First-principles data

According to ωB97M-V/SMD//B3LYP-D4 with no outer waters, aqueous-phase [Co(NH3)(OH)(H2O)4]2+ (octahedral, singlet) has a Wiberg bond order from Co to ammonia of 0.50, a Wiberg bond order from Co to hydroxide of 0.60, a lowest Wiberg bond order from Co to water of 0.24 and a highest Wiberg bond order from Co to water of 0.33.